* Sc-O bond breaking by HF2⁻(aq) in Sc2O3 modeled as a ScCl2(H2O)-OSc(OH)2(H2O) cluster, 3 further explicit waters, etchant at 1 mol/L, a path on which the metal first binds the new group: ωB97M-V/SMD//B3LYP-D4 (remark: this method missed its lab check; the metal has fewer neighbors than in many solids, so may react far more easily than its film; the metal may hold too few waters; ωB97M-V's barriers on metals are below measured ones; forms with a further bridge, which can be much lower, were left out) gas-phase electronic contribution to the activation free energy at 25 °C -13.9 kJ mol⁻¹, continuum solvation contribution to the Gibbs energy of activation at 25 °C 70.7 kJ mol⁻¹, ZPE correction to the activation free energy at 25 °C -3.0 kJ mol⁻¹, thermal enthalpy contribution to the Gibbs free energy of activation at 25 °C -2.0 kJ mol⁻¹, contribution of the entropy of activation to ΔG‡ at 25 °C (−TΔS‡) 3.1 kJ mol⁻¹
* gaseous Hf(iPr)Cl3, name: trichloro(isopropyl)hafnium: binary-encounter-Bethe (BEB) theory on G0W0 levels//ωB97X-D3(BJ) (remark: not checked against measurements) peak total electron-impact ionisation cross-section 23.2 Å², electron energy at the peak of the ionisation cross section 70 eV
* Cr_Mo + H adatom pair in a suspended 2H-MoSe2 monolayer: rev-vdW-DF2 stable defect charge q (E_F = midgap) 0.00 e
* CpH adsorbed on Al/Cu-terminated θ-CuAl2(101): RPBE//rev-vdW-DF2 (remark: the same calculation in rev-vdW-DF2 missed its lab check) adsorption energy, with more negative values meaning stronger binding 0.35 eV, energy of formation from CH4(g) and H2(g) 6.85 eV
* zinc-blende GaAs (F-43m), Zr on Ga's site, charge 0, spin 1/2, about D2 symmetry, nucleus: As with 4 Ga at 2.44 to 2.45 Å, 6.22 Å from the atom with the most spin, mean of 4 alike: r2SCAN on HSE06 geometries (remark: another electronic state than HSE06's; the isotropic part lacks core polarization; in a test radical the isotropic part was over 25% off the all-electron value) isotropic hyperfine coupling to arsenic-75 12.2 MHz, ⁷⁵As anisotropic hyperfine constant b (A∥ = a + 2b) 1.22 MHz
* fluorine substituting for oxygen in amorphous indium gallium zinc oxide (In:Ga:Zn = 4:1:1), at an O site originally bonded to In at 2.07 Å, In at 2.10 Å, In at 2.23 Å: HSE06 (relaxed in HSE06) (remark: a learned potential made the glass; not checked against measurements; one site in one model; includes a lasting rearrangement of the glass) Fermi level, counted upwards from the conduction band minimum, at which the ion takes two electrons and parts into a neutral O vacancy and a distant ion (charge +1) 0.73 eV
* non-crystalline ZrF4, reaction Zr* + 4 F* + 2 PMe3(g) → Zr vacancy + ZrF4(PMe3)2(g) at a top Zr atom (originally bonded to 6 F), 1.39 nm² cell: r2SCAN+rVV10 (remark: not checked against measurements; one site of one small amorphous model) overall reaction energy per atom removed 1.31 eV
* diamond cubic Si (Fd-3m), Pd on Si's site next to interstitial H, in its lowest form at each charge: HSE (remark: the spin is unsure; it may have changed its form) ΔE_f at +2% biaxial strain in the (001) plane, lowest-energy defect orientation, q = -1, E_F = E_VBM -447 meV
* zinc blende AlN co-doped with 8.33% Sr and 8.33% Ge on the cation sites, stress-free, one quasi-random Al40Sr4Ge4N48 cell: HSE06 on r2SCAN+rVV10 geometries (remark: not checked against measurements) energy relative to the wurtzite-type (B4) structure 31.4 meV per formula unit
* zircon-type hafnium orthosilicate, (Si(Hf)–Al(Si)) defect complex, charge 0, spin 1/2, about C1 symmetry, nucleus: O with 1 Si at 1.64 Å and 1 Hf at 2.12 Å, 2.18 Å from the atom with the most spin: PBEsol on HSE06 geometries (remark: a lower, rearranged state exists) Fermi contact hyperfine coupling a_iso of ¹⁷O -64.2 MHz, anisotropic ¹⁷O hyperfine coupling constant b (A∥ = a + 2b) -65.5 MHz, ¹⁷O nuclear quadrupole coupling e²Qq/h 6.25 MHz, Voronoi atomic spin population ρ 0.413 electrons
* alpha-cristobalite SiO2 (101) surface carrying 4.9 × 10¹⁴ single silanols/cm², band of the Si-O stretch of OH bonded to Hf and Si (one mode per cell) at the reacting site after the step Ge-O-H* + Hf(NMe2)4 → Ge-O-Hf(NMe2)3* + HNMe2 (earlier: GeCl4 binds at O-H and loses Cl as HCl, then H2O replaces the grafted group's Cl with OH, releasing HCl (three times)), 1.6 nm² cell: GGA-PBEsol (remark: the product may have lower forms) average bond length for the stretching mode 1.663 Å
* Mo3Al (Pm-3n), nickel diffusion via vacancies, on Mo's site, paired with a vacancy of Mo: PBEsol on r2SCAN geometries (remark: not checked against measurements; an upper bound; activation energies built on it missed their lab check) migration barrier E_m (∥ [010]) 2.94 eV, upper bound on the migration barrier for three-dimensional diffusion 3.12 eV, maximum saddle-point energy of the dopant-moving jumps, with the lowest dopant–vacancy pair as zero 1.93 eV